CuNiSbS3 [P212121]; DFT-r2SCAN; donor level depth EC − ED (hydrogenic model): 12.0 meV; donor Bohr radius: 22.7 Å; static permittivity εs in the screened Coulomb potential of a point charge: 26.4
CdSe [P63mc], (10-10) surface; r²SCAN+rVV10; VBM depth below vacuum: 4.71 eV [expt.: CdSe (wurtzite, P63mc): ionisation energy = 6.62 eV (photothreshold)]